Formula & System & Functional & Remark & Result \\
\hline
β-Si3N4(10-10) with 4.5 NH2 and 4.5 NH per nm² & O atom (bonded to N and Si of the surface; accepting 2 H bonds from N) of reacted atomic O (turned into H2NO (with NH2 from the slab, on Si)), coverage 0.76 per nm² & r2SCAN+rVV10 & other products may be lower & d(O–N_surf) 1.46 Å; d(O–Si_surf) 1.67 Å; shortest HB length r$_{HB}$ (H to acceptor, accepted from N–H) 2.15 Å; height above the topmost non-hydrogen atom of the adsorbate-free surface -0.1 Å \\
bare Si(100), with buckled dimers (p(2×2)) & O atom (bonded to N, and to Si of the surface) of intact adsorbed Co(CO)3(NO), coverage 0.85 per nm² & r2SCAN+rVV10 & - & bonded O–N distance 1.46 Å; d(O–Si_surf) 1.72 Å; height above the topmost non-hydrogen atom of the adsorbate-free surface 1.1 Å \\
adsorbate-free W(110) & O atom (bonded to N, and to W of the surface) of intact adsorbed NO, adsorbate coverage of 0.88 per nm² & r2SCAN+rVV10 & at best metastable, as a reacted form is lower & bonded O–N distance 1.44 Å; d(O–W_surf) 1.96 Å; height above the topmost non-hydrogen atom of the adsorbate-free surface 2.0 Å \\
amorphous SiO2 with 4.1 OH per nm² & surface O atom (bonded to N of the adsorbate; 0.3 Å above the adsorbate-free surface's top heavy atom) beside reacted NF3 (split into FNO (with O from the slab, with no bond to the surface) and 2 × F (on Si)), coverage 0.69 per nm² & r2SCAN+rVV10 & one small patch, and a learned potential made the glass; the surface is metastable, as it has a lower form; other products may be lower & surface–adsorbate O–N bond length 1.11 Å \\